Simulation summary

La5Si4 (P41212, #92), interstitial N atom (N_i) by r2SCAN => binding energy of an extra nitrogen atom to the host lattice 2.38 eV, relaxation volume of one N interstitial -4.2 Å^3, net spin moment change of the simulation cell after inserting one nitrogen atom -1.65 Bohr magnetons
Th2ScSi2 (P4/mbm), interstitial N by r2SCAN => binding energy of an extra nitrogen atom to the host lattice 3.65 eV, relaxation volume of one N interstitial 2.4 Å^3, net spin moment change of the simulation cell after inserting one nitrogen atom -0.80 Bohr magnetons
Al16Pd7Sc6 (Fm-3m, #225), interstitial N atom (N_i) by r2SCAN => binding energy of an extra nitrogen atom to the host lattice 1.64 eV, relaxation volume of one N interstitial 13.0 Å^3, net spin moment change of the simulation cell after inserting one nitrogen atom 0.00 Bohr magnetons
Al16Pd5Ni2Sc6 (I4/mmm, #139), interstitial N atom (N_i) by r2SCAN => binding energy of an extra nitrogen atom to the host lattice 4.55 eV, relaxation volume of one N interstitial -3.9 Å^3, net spin moment change of the simulation cell after inserting one nitrogen atom -3.94 Bohr magnetons